formula, case, functional, remark, result
NH₂-covered Al/Co-terminated CoAl(110), in-plane cell area 0.91 nm², optB88-vdW//rev-vdW-DF2, not checked against measurements, "mean formation energy per adsorbate (1.1 per nm², against NH3(g) and H2(g)) -0.66 eV; mean formation energy per adsorbate (4.4 per nm², against NH3(g) and H2(g)) -0.61 eV; mean formation energy per adsorbate (8.8 per nm², against NH3(g) and H2(g)) -0.55 eV; mean formation energy per adsorbate (9.9 per nm², against NH3(g) and H2(g)) -0.43 eV; mean formation energy per adsorbate (11.0 per nm², against NH3(g) and H2(g)) -0.35 eV; mean formation energy per adsorbate (13.2 per nm², against NH3(g) and H2(g)) -0.09 eV"
atomic Rh adlayer on rhodium (211), in-plane cell area 1.07 nm², optB88-vdW//rev-vdW-DF2, not checked against measurements, "mean formation energy per adsorbate (0.9 per nm², against Rh(s)) 0.38 eV; mean formation energy per adsorbate (5.6 per nm², against Rh(s)) 0.02 eV; mean formation energy per adsorbate (11.2 per nm², against Rh(s)) 0.02 eV; mean formation energy per adsorbate (16.9 per nm², against Rh(s)) 0.02 eV"